DFT results

DFT-HSE06 gives O-vacancy defect in low-density a-InGaZnO4 (4.75 g cm⁻³) (mean over 4 sites with 1 In + 1 Ga + 1 Zn around the O site) (remark: a learned potential made the glass; probably too shallow; leaves out levels buried in the valence band) an occupied Kohn–Sham defect level relative to the CBM, q = 0 of -1.62 eV.